Computed values

According to r²SCAN, N8 Nb3 Sc3 Ti1 in R3̄m, no. 166 has an interband ε2 (3 eV) of 8.6 and an interband ε2 (5 eV) of 5.5.
According to r2SCAN+rVV10, Au1 Ba2 Cu1 P2 in P6̄m2, no. 187 has an interband ε2 (0.5 eV) of 9.9, an interband ε2 (0.75 eV) of 5.7, an interband ε2 (1 eV) of 1.6, an interband ε2 (1.25 eV) of 2.6, an interband ε2 (1.5 eV) of 4.8 and an interband ε2 (2 eV) of 13.
At the r²SCAN level, Cu5 Y2 Zn12 in R3̄m, no. 166 shows an interband ε2 (0.5 eV) of 163, an interband ε2 (0.75 eV) of 87, an interband ε2 (1 eV) of 52, an interband ε2 (1.25 eV) of 30, an interband ε2 (1.5 eV) of 19 and an interband ε2 (2 eV) of 9.9.
According to r²SCAN, Ga11 Ti5 in P4mm, no. 99 has an interband ε2 (3 eV) of 22 and an interband ε2 (5 eV) of 17.
According to r²SCAN, In5 Ir2 Zr4 in P2/m, no. 10 has an interband ε2 (3 eV) of 15 and an interband ε2 (5 eV) of 12.
At the r²SCAN level, Ga1 Ru3 Sc4 in R3̄m, no. 166 shows an interband ε2 (3 eV) of 13 and an interband ε2 (5 eV) of 11.
According to r²SCAN, La2YSnC in P4/mmm has an interband ε2 (3 eV) of 14 and an interband ε2 (5 eV) of 8.4.
According to r²SCAN, In1 Ir6 Ti5 in Cmmm, no. 65 has an interband ε2 (3 eV) of 25 and an interband ε2 (5 eV) of 13.
At the r²SCAN level, Y5ON4 in Immm shows an interband ε2 (3 eV) of 2.7 and an interband ε2 (5 eV) of 3.7.
At the r2SCAN+U level, Fe2 O9 Ru1 Sr3 in P3̄m1, no. 164 shows an interband ε2 (0.5 eV) of 12, an interband ε2 (0.75 eV) of 11, an interband ε2 (1 eV) of 4.6, an interband ε2 (1.25 eV) of 3.9, an interband ε2 (1.5 eV) of 3.2 and an interband ε2 (2 eV) of 2.3.
According to r²SCAN, Ca3 La1 Rh2 in C2/m, no. 12 has an interband ε2 (0.5 eV) of 66, an interband ε2 (0.75 eV) of 42, an interband ε2 (1 eV) of 29, an interband ε2 (1.25 eV) of 21, an interband ε2 (1.5 eV) of 20 and an interband ε2 (2 eV) of 15.
According to r²SCAN, Mo3 W4 in C2/m, no. 12 has an interband ε2 (0.5 eV) of 29, an interband ε2 (0.75 eV) of 28, an interband ε2 (1 eV) of 22, an interband ε2 (1.25 eV) of 18, an interband ε2 (1.5 eV) of 20 and an interband ε2 (2 eV) of 29.